Calculated properties

* free-standing (112) slab of tetragonal (P42/nmc) HfO₂ with 8 cation layers, indexed in a 3.6 × 3.6 × 5.2 Å basis, double-sided HCl adsorption, 1 per side per 36 Å² cell: r2SCAN on r2SCAN+rVV10 geometries (remark: not checked against measurements; it may have no barrier to the lower form; only metastable) specific surface energy (mean of both faces, relative to the crystal and free HCl at 0 K) 0.6 J/m², E − E_ref (ref.: bulk monoclinic P21/c with isolated HCl at 0 K) 314.8 meV per cation, total-energy change on adsorption per HCl added to the pristine slab (negative if stabilizing) -2.825 eV
* AlIr (Pm-3m), random substitution of iridium by fluorine, mean over directions with stationary atoms, defect-to-lattice-site ratio 2.8:100, or 6% of the iridium positions: PBEsol + Kubo-Greenwood (remark: not checked against measurements; spin-orbit coupling, which is left out, would probably raise it; many defects may have changed form on relaxing) ρ0 58.2 μΩ cm, specific residual resistivity of the defects ρ0/c 21 μΩ cm per % of sites
* C substituting for one Ni atom at a depth of 0.5 Å in Ni/Si-terminated NiSi(111), indexed with b < a < c, C off-site after relaxation: BEEF-vdW on rescaled rev-vdW-DF2 geometries (remark: the same calculation in rev-vdW-DF2 missed its lab check on pure metals) ΔE_subst with CH₄(g) → C + 2 H₂(g) as the C source and ferromagnetic Ni(s) as the Ni sink 3.18 eV, segregation energy ΔE_seg referenced to a like site 4.0 Å beneath the surface (negative values favour this site) -0.97 eV
* pristine (0001) facet of α-phase Al₂O₃, F atom (bonded to Si, and to Al of the surface; F-Si 1.74 Å, F-surface Al 1.84 Å) of intact adsorbed SiF4, areal coverage of 0.73 per square nanometer: r2SCAN ΔSCF on r2SCAN+rVV10 geometries (remark: not checked against measurements; partly dissociated, with a bond stretched by over 18%; a bond of the surface opens) F 1s binding energy shift relative to F bonded to Si in gas-phase SiF₄ -1.83 eV, initial-state contribution to the fluorine 1s chemical shift from fluorine bonded to silicon in SiF₄ vapour -0.24 eV, screening contribution to the F 1s binding energy shift with respect to F bound to Si in gaseous SiF₄ -1.59 eV
* I atom transfer from adsorbed SiF₃I to the Si-terminated NbSi₂(10-12) surface, leaving SiF₃*: harmonic transition-state theory on rev-vdW-DF2 (remark: this method missed its lab check on barriers) log10(kf/s⁻¹) at 200 °C 11.0, log10(kf/s⁻¹) at 300 °C 11.2, log10(kf/s⁻¹) at 400 °C 11.4, log10 kb (s⁻¹ per site, unit coverages) at 300 °C -0.5, log10 of the probability of reaction per surface impingement from the gas at 300 °C -2.2
* H loss from Ta(CH₃)(NH₃)Cl₂* to give Ta(CH₃)(NH₂)Cl₂* and H* on the N-terminated (10-11) facet of epsilon-TaN: harmonic transition-state theory on optB88-vdW//rev-vdW-DF2 (remark: the same calculation in rev-vdW-DF2 missed its lab check on barriers) log10(kf/s⁻¹) at 200 °C 7.1, log10(kf/s⁻¹) at 300 °C 8.2, log10(kf/s⁻¹) at 400 °C 9.0, log10 kb (s⁻¹ per site, unit coverages) at 300 °C -5.1
* amorphous In-Ga-Zn oxide (In:Ga:Zn = 5:1:3), Zn atom (bonded to 4 O at 1.92 to 2.17 Å), defect-free, quenched sample 4: r2SCAN with semicore states (remark: such values missed their lab check; a learned potential made the glass) ⁶⁷Zn quadrupolar coupling constant C_Q 22.0 MHz
* process e⁻ + CH₂CN → CN + CH₂⁻ (dissociative attachment, gas phase), parent molecule: cyanomethyl radical: r2SCAN-D4//ωB97X-D3(BJ) (remark: not checked against measurements) thermodynamic energy threshold E_thr at 0 K 5.38 eV
* gas-phase dissociative electron attachment e⁻ + RuEt(CO)2 → Ru(CO)2⁻ + C2H5: ωB97M-V//ωB97X-D3(BJ) (remark: not checked against measurements) thermodynamic energy threshold E_thr at 0 K 1.44 eV
* reaction of surface-bound Mo(NH)I₃ with one hydrogen adatom that leaves Mo(NH)I₂ and HI adsorbed on the Mo/N-terminated (001) face of beta-phase Mo₂N: r2SCAN+rVV10//rev-vdW-DF2 (remark: the same calculation in rev-vdW-DF2 missed its lab check; the program warned about an electronic state; close to its periodic image, so may depend on the cell's size; only an estimate, as no saddle converged) activation barrier with respect to the separately adsorbed reactants 2.48 eV
* low-density non-crystalline InGaZnO₄ (mass density 4.75 g/cm³), O atom (bonded to 1 Ga and 2 Zn; 3.41 Å from the defect) at interstitial H (charge +1; as a hydroxyl; nearest metals Ga at 2.5 Å, Ga at 2.7 Å, In at 2.8 Å, Ga at 3.3 Å and Ga at 3.9 Å): r2SCAN (remark: not checked against measurements; a learned potential made the glass; includes a lasting rearrangement of the glass; without the cell's charged background, about 0.2 eV higher per unit of positive charge; with the core hole its sign may differ) initial-state O 1s core-level shift (CLS) from the mean O binding energy in the defect-free film -0.12 eV, O 1s binding energy shift in the initial-state approximation, relative to the same atom without the defect -0.19 eV
* reaction Ru(tmm)(CO)3* + O* → Ru(CH2C(CH)CH2)(CO)3* + OH* on Ru(0001) precovered with 5.0 O per nm², 1.59 nm² cell, tmm: trimethylenemethane: r2SCAN+rVV10//rev-vdW-DF2 (remark: the same calculation in rev-vdW-DF2 missed its lab check on clean surfaces' barriers; the clean surface's cell may differ in width) change in transition-state energy from the clean surface, with both energies relative to the gas 1.44 eV